Relaxed structures from a DFT study of SiH3CH3 adsorbed on Ru/Si-terminated CsCl-type RuSi(110) precovered with 8.2 CH3 per nm²

They can include metastable forms and reference structures, such as a clean host or a free molecule. Learned potentials proposed many of the starting structures, and made any amorphous part.

A slab (C9H30Ru32Si33), relaxed in rev-vdW-DF2 with the first 32 atoms held:
104
Lattice="10.1525 0 0 -3.3842 9.5719 0 0 0 25" pbc="T T F"
Ru 0.846 1.196 6
Si 3.384 1.196 6
Ru 5.922 1.196 6
Si 8.46 1.196 6
Si 0 3.59 6
Ru 2.538 3.59 6
Si 5.076 3.59 6
Ru 7.614 3.59 6
Ru -0.846 5.982 6
Si 1.692 5.982 6
Ru 4.23 5.982 6
Si 6.768 5.982 6
Si -1.692 8.375 6
Ru 0.846 8.375 6
Si 3.384 8.375 6
Ru 5.922 8.375 6
Si 0 0 8.072
Ru 2.538 0 8.072
Si 5.076 0 8.072
Ru 7.614 0 8.072
Ru -0.846 2.393 8.072
Si 1.692 2.393 8.072
Ru 4.23 2.393 8.072
Si 6.768 2.393 8.072
Si -1.692 4.786 8.072
Ru 0.846 4.786 8.072
Si 3.384 4.786 8.072
Ru 5.922 4.786 8.072
Ru -2.538 7.179 8.072
Si 0 7.179 8.072
Ru 2.538 7.179 8.072
Si 5.076 7.179 8.072
Ru 0.858 1.177 9.999
Ru 2.56 3.583 10.021
Ru 5.931 8.329 10.038
Ru 5.852 1.194 10.087
Si 8.49 1.162 10.15
Ru 4.227 6.005 10.063
Ru 0.8 8.347 10.075
Si 0.08 3.534 10.21
Si 4.997 3.596 10.242
Ru 7.516 3.582 10.19
Ru -0.859 5.9 10.153
Si 6.748 5.962 10.171
Si -1.75 8.418 10.204
Si 3.357 8.363 10.16
Si 3.321 1.231 10.262
Si 1.734 5.905 10.264
Ru 4.252 9.545 12.034
Si 5.032 0.003 12.133
Ru -0.756 2.257 12.068
Si -0.005 7.214 12.107
Si 4.977 7.209 12.098
Ru 0.993 4.638 12.181
Ru 7.555 7.16 12.191
Ru 2.466 7.26 12.227
Ru -0.904 9.517 12.222
Ru 4.24 2.369 12.277
Si 6.721 2.478 12.321
Si -1.544 4.781 12.32
Ru 5.79 4.86 12.292
Si 6.742 9.503 12.894
Si 1.669 2.302 13.024
Si 3.353 4.756 13.113
H 5.96 4.449 13.887
H -2.365 7.09 13.891
C 7.619 2.145 13.999
H 8.747 2.187 13.992
H 0.511 4.77 14.058
C -0.633 4.884 14.061
Si 6.432 6.144 14.222
H 7.371 1.162 14.424
C 4.658 2.091 14.416
C 2.396 7.767 14.369
C -0.616 8.981 14.351
H -0.167 7.995 14.526
H 5.216 1.174 14.645
H -0.788 5.843 14.568
H 2.007 8.758 14.629
H 7.318 2.912 14.727
H -0.932 4.06 14.716
H 5.323 7.041 14.653
H 3.417 0.152 14.819
H 5.243 2.932 14.802
H 3.416 7.702 14.765
H 5.182 9.072 14.834
C 6.225 9.416 14.769
C 1.416 2.352 14.936
H 1.764 7.026 14.87
H -1.581 8.984 14.859
H 3.716 2.05 14.964
C 3.363 4.95 15.026
H 0.371 2.587 15.176
H 9.67 0.811 15.275
H 3.939 5.84 15.304
H 6.824 8.701 15.347
H 1.657 1.394 15.412
H 2.024 3.123 15.413
H 2.351 5.1 15.426
H 3.815 4.091 15.535
C 7.024 5.585 15.939
H 7.736 4.753 15.961
H 6.122 5.285 16.495
H 7.475 6.44 16.468

A slab (C9H30Ru32Si33), relaxed in rev-vdW-DF2 with the first 32 atoms held:
104
Lattice="10.1525 0 0 -3.3842 9.5719 0 0 0 25" pbc="T T F"
Ru 0.846 1.196 6
Si 3.384 1.196 6
Ru 5.922 1.196 6
Si 8.46 1.196 6
Si 0 3.59 6
Ru 2.538 3.59 6
Si 5.076 3.59 6
Ru 7.614 3.59 6
Ru -0.846 5.982 6
Si 1.692 5.982 6
Ru 4.23 5.982 6
Si 6.768 5.982 6
Si -1.692 8.375 6
Ru 0.846 8.375 6
Si 3.384 8.375 6
Ru 5.922 8.375 6
Si 0 0 8.072
Ru 2.538 0 8.072
Si 5.076 0 8.072
Ru 7.614 0 8.072
Ru -0.846 2.393 8.072
Si 1.692 2.393 8.072
Ru 4.23 2.393 8.072
Si 6.768 2.393 8.072
Si -1.692 4.786 8.072
Ru 0.846 4.786 8.072
Si 3.384 4.786 8.072
Ru 5.922 4.786 8.072
Ru -2.538 7.179 8.072
Si 0 7.179 8.072
Ru 2.538 7.179 8.072
Si 5.076 7.179 8.072
Ru 0.809 1.2 10.029
Ru 2.523 3.6 10.021
Ru 4.222 6.003 10.018
Ru 5.886 8.424 10.034
Si 8.468 1.2 10.133
Ru 7.624 3.553 10.122
Ru -0.817 5.9 10.123
Ru 0.867 8.28 10.135
Si -1.675 8.371 10.111
Ru 5.901 1.109 10.157
Si 3.346 1.26 10.183
Si 0.075 3.591 10.231
Si 4.991 3.668 10.229
Si 6.72 6.004 10.159
Si 3.408 8.323 10.23
Si 1.751 5.949 10.307
Ru 2.475 0.04 12.027
Si 6.669 2.465 12.029
Ru 7.571 7.223 11.989
Ru 4.126 2.438 12.15
Ru 5.885 4.892 12.132
Si -3.35 9.557 12.085
Ru 7.71 0 12.246
Ru -0.761 2.353 12.214
Ru 0.868 4.763 12.306
Si 0.094 7.184 12.345
Ru 2.628 7.205 12.3
Si 5.134 0.016 12.379
Si -1.627 4.751 12.351
Si 5.163 7.255 12.935
Si 1.68 2.355 12.977
Si 3.471 4.76 13.056
H -0.804 2.614 13.876
H 3.968 9.503 13.884
H 4.379 1.985 14.042
C -0.676 7.963 13.972
H -1.003 9.046 13.956
C 4.748 0.903 14.073
H 6.471 4.824 14.051
C 7.603 4.914 14.053
Si 8.147 1.446 14.159
H -1.566 7.441 14.349
H 6.992 2.332 14.546
C 0.487 4.872 14.463
C 2.462 7.442 14.466
H 3.967 0.388 14.634
H 7.796 5.857 14.569
H 5.641 0.996 14.702
H 7.906 4.089 14.71
H -0.129 4.028 14.795
H -0.044 5.782 14.759
H 1.663 6.807 14.848
C 5.658 7.398 14.805
H 0.095 7.93 14.757
H 2.272 8.476 14.77
H 1.146 0.925 14.941
C 1.646 1.899 14.856
H 6.656 7.861 14.864
C 3.783 4.513 14.954
H 1.429 4.836 15.015
H 3.379 7.133 14.963
H 4.803 4.114 15.079
H 2.641 1.794 15.303
H 5.703 6.433 15.325
H 3.098 3.77 15.377
H 4.975 8.051 15.359
H 1.08 2.615 15.466
H 3.694 5.417 15.568
H 9.599 0.32 15.947
C 8.744 1.003 15.902
H 7.902 0.543 16.443
H 9.013 1.935 16.424

A slab (C9H30Ru32Si33), relaxed in rev-vdW-DF2 with the first 32 atoms held:
104
Lattice="10.1525 0 0 -3.3842 9.5719 0 0 0 25" pbc="T T F"
Ru 0.846 1.196 6
Si 3.384 1.196 6
Ru 5.922 1.196 6
Si 8.46 1.196 6
Si 0 3.59 6
Ru 2.538 3.59 6
Si 5.076 3.59 6
Ru 7.614 3.59 6
Ru -0.846 5.982 6
Si 1.692 5.982 6
Ru 4.23 5.982 6
Si 6.768 5.982 6
Si -1.692 8.375 6
Ru 0.846 8.375 6
Si 3.384 8.375 6
Ru 5.922 8.375 6
Si 0 0 8.072
Ru 2.538 0 8.072
Si 5.076 0 8.072
Ru 7.614 0 8.072
Ru -0.846 2.393 8.072
Si 1.692 2.393 8.072
Ru 4.23 2.393 8.072
Si 6.768 2.393 8.072
Si -1.692 4.786 8.072
Ru 0.846 4.786 8.072
Si 3.384 4.786 8.072
Ru 5.922 4.786 8.072
Ru -2.538 7.179 8.072
Si 0 7.179 8.072
Ru 2.538 7.179 8.072
Si 5.076 7.179 8.072
Ru 0.857 1.173 10.016
Ru 2.548 3.595 10.045
Ru 5.855 1.203 10.09
Ru -0.85 5.947 10.094
Ru 4.222 6.011 10.061
Ru 0.824 8.344 10.088
Ru 5.96 8.317 10.063
Si 8.508 1.17 10.157
Si 0.098 3.535 10.244
Si 4.987 3.593 10.247
Ru 7.517 3.58 10.175
Si 6.74 5.959 10.159
Si -1.727 8.41 10.204
Si 3.373 8.377 10.162
Si 3.32 1.227 10.283
Si 1.738 5.928 10.281
Ru 4.272 9.566 12.038
Ru -0.761 2.28 12.112
Si -1.607 4.741 12.074
Si 5.001 7.214 12.102
Si 1.669 9.569 12.141
Ru 7.623 7.083 12.217
Si 0.008 7.177 12.163
Ru 2.52 7.271 12.237
Ru -0.894 9.486 12.236
Ru 4.242 2.36 12.289
Ru 0.842 4.78 12.265
Ru 5.753 4.864 12.269
Si 6.736 2.46 12.35
Si 6.758 9.507 12.88
Si 1.656 2.376 13.084
Si 3.319 4.734 13.149
H 5.91 4.502 13.888
H -2.168 7.015 13.87
C 7.682 2.275 14.036
H 8.817 2.318 14.023
Si 6.563 6.093 14.221
C 4.716 2.037 14.409
C 0.179 5.066 14.35
C 2.5 7.749 14.385
C -0.575 8.96 14.362
H 7.445 1.33 14.54
H -0.364 5.999 14.544
H -0.038 8.022 14.548
H 5.244 1.099 14.621
H 7.405 3.104 14.698
H -0.467 4.238 14.656
H 5.497 6.991 14.741
H 2.108 8.734 14.662
C 6.227 9.417 14.745
H 3.387 0.187 14.829
H 5.342 2.851 14.787
H 3.526 7.687 14.765
H 5.181 9.08 14.814
H 1.881 6.993 14.88
H -1.544 8.877 14.858
H 3.782 2.03 14.972
C 1.478 2.326 14.999
H 1.063 5.05 14.986
C 3.531 4.922 15.053
H 9.68 0.818 15.238
H 4.138 5.814 15.242
H 0.449 2.575 15.288
H 6.823 8.704 15.33
H 1.716 1.34 15.412
H 2.121 3.061 15.491
H 4.061 4.063 15.477
H 2.613 5.062 15.633
H 8.113 4.778 15.786
C 7.279 5.484 15.865
H 6.462 5.019 16.44
H 7.634 6.36 16.431

A slab (C9H30Ru32Si33), relaxed in rev-vdW-DF2 with the first 32 atoms held:
104
Lattice="10.1525 0 0 -3.3842 9.5719 0 0 0 25" pbc="T T F"
Ru 0.846 1.196 6
Si 3.384 1.196 6
Ru 5.922 1.196 6
Si 8.46 1.196 6
Si 0 3.59 6
Ru 2.538 3.59 6
Si 5.076 3.59 6
Ru 7.614 3.59 6
Ru -0.846 5.982 6
Si 1.692 5.982 6
Ru 4.23 5.982 6
Si 6.768 5.982 6
Si -1.692 8.375 6
Ru 0.846 8.375 6
Si 3.384 8.375 6
Ru 5.922 8.375 6
Si 0 0 8.072
Ru 2.538 0 8.072
Si 5.076 0 8.072
Ru 7.614 0 8.072
Ru -0.846 2.393 8.072
Si 1.692 2.393 8.072
Ru 4.23 2.393 8.072
Si 6.768 2.393 8.072
Si -1.692 4.786 8.072
Ru 0.846 4.786 8.072
Si 3.384 4.786 8.072
Ru 5.922 4.786 8.072
Ru -2.538 7.179 8.072
Si 0 7.179 8.072
Ru 2.538 7.179 8.072
Si 5.076 7.179 8.072
Ru -0.848 5.968 10.046
Ru 0.795 1.223 10.075
Ru 5.944 1.163 10.142
Si 8.47 1.21 10.14
Ru 2.521 3.648 10.053
Ru 7.6 3.563 10.071
Ru 4.253 5.989 10.086
Ru 0.898 8.377 10.052
Ru 5.943 8.361 10.092
Si 3.348 1.174 10.164
Si 5.043 3.582 10.191
Si -1.646 8.305 10.21
Si 3.379 8.364 10.177
Si 0.004 3.639 10.262
Si 6.815 5.934 10.265
Si 1.638 6.003 10.283
Ru 4.072 2.367 12.093
Si 6.757 2.49 12.074
Si 5.097 7.177 12.15
Si -3.316 9.543 12.112
Ru -0.86 9.531 12.08
Ru 7.728 0.015 12.189
Si 3.322 4.724 12.175
Ru 5.82 4.728 12.236
Ru 2.635 7.223 12.22
Ru -0.851 2.442 12.271
Ru 0.837 4.807 12.313
Ru 7.601 7.131 12.251
Si 1.734 9.542 12.376
Si 1.662 2.333 12.859
Si -0.05 7.162 12.964
Si 8.411 4.81 13.136
H -0.638 2.482 13.914
H 4.248 9.368 13.866
H 4.503 1.992 14.045
C 4.748 0.884 14.059
Si 8.223 1.342 14.207
C 5.221 4.66 14.355
C 3.111 7.277 14.373
C 7.087 7.57 14.358
C 1.159 4.69 14.473
H 6.019 7.73 14.543
H 3.929 0.426 14.607
H 4.146 4.667 14.581
H 4.17 7.143 14.622
H 5.65 0.858 14.682
C 1.796 1.821 14.723
H 7.069 2.16 14.698
H 2.188 4.433 14.747
H -2.547 8.478 14.678
H 1.878 0.726 14.795
H 5.639 3.741 14.787
H 5.657 5.536 14.845
C -0.051 7.674 14.825
H 2.805 8.247 14.785
H 0.497 3.94 14.904
H 0.922 5.647 14.936
H 2.559 6.481 14.873
H -0.622 8.602 14.94
H 7.421 6.748 14.992
C 8.329 4.619 15.059
H 2.68 2.259 15.204
H 0.95 7.834 15.237
H 0.918 2.111 15.307
H 8.686 3.638 15.39
H 7.31 4.731 15.44
H -0.57 6.947 15.458
H -1.195 5.351 15.576
H 9.826 0.144 15.792
C 8.927 0.763 15.866
H 8.138 0.165 16.352
H 9.135 1.629 16.514

A slab (C9H30Ru32Si33), relaxed in rev-vdW-DF2 with the first 32 atoms held:
104
Lattice="10.1525 0 0 -3.3842 9.5719 0 0 0 25" pbc="T T F"
Ru 0.846 1.196 6
Si 3.384 1.196 6
Ru 5.922 1.196 6
Si 8.46 1.196 6
Si 0 3.59 6
Ru 2.538 3.59 6
Si 5.076 3.59 6
Ru 7.614 3.59 6
Ru -0.846 5.982 6
Si 1.692 5.982 6
Ru 4.23 5.982 6
Si 6.768 5.982 6
Si -1.692 8.375 6
Ru 0.846 8.375 6
Si 3.384 8.375 6
Ru 5.922 8.375 6
Si 0 0 8.072
Ru 2.538 0 8.072
Si 5.076 0 8.072
Ru 7.614 0 8.072
Ru -0.846 2.393 8.072
Si 1.692 2.393 8.072
Ru 4.23 2.393 8.072
Si 6.768 2.393 8.072
Si -1.692 4.786 8.072
Ru 0.846 4.786 8.072
Si 3.384 4.786 8.072
Ru 5.922 4.786 8.072
Ru -2.538 7.179 8.072
Si 0 7.179 8.072
Ru 2.538 7.179 8.072
Si 5.076 7.179 8.072
Ru 5.918 1.197 9.996
Ru 7.672 3.596 10.046
Ru 0.791 8.368 10.049
Ru 0.848 1.198 10.096
Ru 2.521 3.627 10.129
Ru -0.848 5.984 10.097
Ru 5.944 8.341 10.124
Si 3.436 1.177 10.228
Si 8.412 1.217 10.22
Si 5.108 3.545 10.171
Si -0.012 3.595 10.229
Si 6.788 5.94 10.197
Si 1.67 6.032 10.194
Ru 4.231 5.986 10.166
Si -1.68 8.372 10.229
Si 3.358 8.424 10.173
Ru 7.526 0.074 12.108
Ru 4.337 2.329 12.117
Ru 5.982 4.628 12.101
Ru 2.492 7.34 12.107
Ru 2.495 0.046 12.239
Ru -0.796 2.348 12.24
Si 1.709 2.424 12.15
Si 8.404 4.676 12.198
Ru 0.822 4.873 12.22
Si 3.245 4.875 12.206
Si 5.198 7.102 12.246
Ru 7.63 7.101 12.221
Si 0.058 7.293 12.198
Si 6.752 9.538 12.156
Si 5.041 0.067 12.985
Si 6.825 2.342 12.992
C 4.112 4.336 13.849
C 4.348 7.486 13.949
H 4.007 3.243 14.088
H 5.187 4.606 14.053
H 3.244 7.3 14.081
H 4.53 8.531 14.271
C 2.216 0.185 14.401
C -0.499 2.213 14.402
C 0.93 5.061 14.392
C 7.538 6.911 14.394
H 1.153 0.184 14.664
H 0.566 2.206 14.658
H 3.551 4.843 14.653
H 1.506 5.948 14.695
H 6.986 6.014 14.708
H 4.831 6.838 14.699
H 2.672 1.099 14.805
H 9.195 1.303 14.811
H 1.386 4.168 14.838
H -0.088 5.166 14.796
H -1.591 6.835 14.788
H 7.062 7.793 14.84
C 6.68 2.597 14.9
H -0.953 3.089 14.872
H -0.706 8.885 14.872
C 1.815 9.385 14.892
H 5.636 2.578 15.237
H 7.108 3.574 15.176
H 1.386 8.409 15.171
H 2.862 9.402 15.219
H 4.661 0.586 15.456
H 7.224 1.826 15.461
H 5.51 5.37 16.704
H 2.66 6.546 16.664
H 3.775 3.741 17.131
Si 4.383 5.016 17.623
C 3.109 6.394 17.656
H 3.565 7.343 17.971
H 2.295 6.157 18.356
H 4.949 4.776 18.983

A slab (C9H30Ru32Si33), relaxed in rev-vdW-DF2 with the first 32 atoms held:
104
Lattice="10.1525 0 0 -3.3842 9.5719 0 0 0 25" pbc="T T F"
Ru 0.846 1.196 6
Si 3.384 1.196 6
Ru 5.922 1.196 6
Si 8.46 1.196 6
Si 0 3.59 6
Ru 2.538 3.59 6
Si 5.076 3.59 6
Ru 7.614 3.59 6
Ru -0.846 5.982 6
Si 1.692 5.982 6
Ru 4.23 5.982 6
Si 6.768 5.982 6
Si -1.692 8.375 6
Ru 0.846 8.375 6
Si 3.384 8.375 6
Ru 5.922 8.375 6
Si 0 0 8.072
Ru 2.538 0 8.072
Si 5.076 0 8.072
Ru 7.614 0 8.072
Ru -0.846 2.393 8.072
Si 1.692 2.393 8.072
Ru 4.23 2.393 8.072
Si 6.768 2.393 8.072
Si -1.692 4.786 8.072
Ru 0.846 4.786 8.072
Si 3.384 4.786 8.072
Ru 5.922 4.786 8.072
Ru -2.538 7.179 8.072
Si 0 7.179 8.072
Ru 2.538 7.179 8.072
Si 5.076 7.179 8.072
Ru 5.916 1.206 9.979
Ru 7.653 3.604 10.028
Ru 0.825 8.373 10.019
Ru 0.9 1.183 10.107
Si 8.435 1.234 10.148
Ru 2.595 3.611 10.108
Ru -0.888 5.989 10.058
Ru 4.229 6.062 10.106
Ru 5.986 8.402 10.149
Si 3.451 1.148 10.236
Si 0.005 3.616 10.159
Si 5.112 3.552 10.151
Si 1.661 6.037 10.2
Si 6.774 5.988 10.163
Si 3.334 8.42 10.204
Si -1.622 8.353 10.282
Ru 5.931 4.752 12.038
Ru 7.503 0.172 12.056
Ru 4.355 2.342 12.122
Si 1.672 2.375 12.094
Ru 9.257 2.418 12.097
Ru 0.858 4.796 12.091
Ru 2.48 7.275 12.137
Si -1.672 4.747 12.181
Ru 7.6 7.096 12.237
Ru 2.572 0.019 12.278
Si 3.378 4.722 12.29
Si 5.077 7.168 12.325
Si -3.29 9.466 12.275
Si 6.775 2.515 12.843
Si 0.054 7.19 12.936
Si 5.11 0.031 12.986
C 9.317 0.622 13.82
H 8.243 0.34 13.997
H 9.373 1.737 14.033
H 3.796 2.859 14.104
C 3.496 3.952 14.104
H 3.098 7.163 14.088
C 4.233 7.162 14.08
C 2.227 0.391 14.421
C 7.245 6.901 14.394
H 1.539 1.226 14.616
H 2.503 3.961 14.584
H 6.677 5.987 14.63
H 9.864 0.202 14.681
C 6.922 2.875 14.747
H 4.515 6.278 14.662
H 4.507 8.055 14.651
H 4.23 4.446 14.754
C 0.304 6.649 14.788
H 6.689 7.753 14.806
C 5.378 0.039 14.904
H 3.167 0.641 14.916
H 7.533 3.778 14.898
H -1.953 6.83 14.918
H -1.569 9.056 14.883
H -0.15 5.66 14.965
H 1.377 6.562 15.011
H 3.055 9.462 15.146
H 5.941 3.045 15.216
H 7.407 2.049 15.288
H 5.083 1 15.35
H 1.428 8.819 15.409
H -0.134 7.356 15.51
H 0.076 3.107 15.921
H 2.759 1.998 16.912
Si 0.393 2.632 17.308
H -0.132 1.239 17.446
H 2.639 3.7 17.431
C 2.246 2.686 17.6
H -0.336 3.506 18.274
H 2.496 2.391 18.629

A slab (C8H24Ru32Si32), relaxed in rev-vdW-DF2 with the first 32 atoms held:
96
Lattice="10.1525 0 0 -3.3842 9.5719 0 0 0 25" pbc="T T F"
Ru 0.846 1.196 6
Si 3.384 1.196 6
Ru 5.922 1.196 6
Si 8.46 1.196 6
Si 0 3.59 6
Ru 2.538 3.59 6
Si 5.076 3.59 6
Ru 7.614 3.59 6
Ru -0.846 5.982 6
Si 1.692 5.982 6
Ru 4.23 5.982 6
Si 6.768 5.982 6
Si -1.692 8.375 6
Ru 0.846 8.375 6
Si 3.384 8.375 6
Ru 5.922 8.375 6
Si 0 0 8.072
Ru 2.538 0 8.072
Si 5.076 0 8.072
Ru 7.614 0 8.072
Ru -0.846 2.393 8.072
Si 1.692 2.393 8.072
Ru 4.23 2.393 8.072
Si 6.768 2.393 8.072
Si -1.692 4.786 8.072
Ru 0.846 4.786 8.072
Si 3.384 4.786 8.072
Ru 5.922 4.786 8.072
Ru -2.538 7.179 8.072
Si 0 7.179 8.072
Ru 2.538 7.179 8.072
Si 5.076 7.179 8.072
Ru 0.863 1.178 10.018
Ru 2.548 3.601 10.05
Ru 4.207 6.026 10.047
Ru 5.909 8.367 10.035
Ru 5.843 1.195 10.052
Ru 7.611 3.539 10.104
Ru -0.811 5.92 10.079
Si 6.742 5.97 10.144
Ru 0.818 8.343 10.079
Si 8.506 1.193 10.165
Si 5.031 3.603 10.231
Si -1.73 8.402 10.181
Si 3.38 8.383 10.158
Si 3.332 1.242 10.292
Si 0.073 3.549 10.262
Si 1.727 5.929 10.29
Ru 7.596 0.048 12.04
Si 5.065 0.006 12.14
Ru -0.741 2.282 12.134
Ru 5.914 4.8 12.101
Si 8.439 4.811 12.144
Si 0.006 7.189 12.15
Si 5.066 7.159 12.141
Ru 7.581 7.162 12.055
Ru 2.566 7.275 12.197
Ru -0.879 9.479 12.222
Ru 4.273 2.395 12.285
Ru 0.804 4.808 12.297
Si 6.828 2.451 12.473
Si 6.779 9.535 12.763
Si 3.352 4.748 13.007
Si 1.693 2.39 13.075
H 8.879 2.408 14.127
C 7.751 2.48 14.193
C 2.481 7.874 14.327
C 4.724 2.13 14.424
C 0.308 5.099 14.429
C -0.661 8.912 14.356
H 5.277 1.208 14.64
H -0.292 5.996 14.624
H -0.162 7.961 14.575
H 2.092 8.866 14.589
H 5.049 9.218 14.59
C 6.154 9.186 14.566
H 7.56 3.428 14.717
H 3.494 7.803 14.737
H 3.335 0.132 14.795
H 7.458 1.633 14.827
H 5.312 2.967 14.809
H -0.267 4.244 14.796
C 3.823 5.04 14.849
H 1.83 7.137 14.807
H -1.637 8.875 14.847
H 4.888 5.333 14.882
H 6.443 8.171 14.883
H 3.78 2.09 14.969
C 1.487 2.314 14.988
H 1.236 5.169 15.006
H 0.421 2.373 15.246
H 9.905 0.342 15.302
H 3.247 5.845 15.315
H 1.881 1.388 15.421
H 1.97 3.162 15.488
H 3.717 4.14 15.463
